DFT results

Within r²SCAN, TiCoRuAl [F4̄3m] is found to have a bulk over shear modulus of 1.59, a longitudinal sound speed of 7.26 km/s, a transverse sound speed of 4.24 km/s, a mean sound speed of 4.71 km/s, a Debye temperature of 597 K and a minimum lattice thermal conductivity of 1.6 W/(m K). Within r²SCAN, MgZr₂Ir₃ [P4/mmm] (remark: metallic, and in good metals electrons carry most of the heat) is found to have a bulk over shear modulus of 2.68, a longitudinal sound speed of 4.43 km/s, a transverse sound speed of 2.21 km/s, a mean sound speed of 2.48 km/s, a Debye temperature of 287 K and a minimum lattice thermal conductivity of 0.75 W/(m K).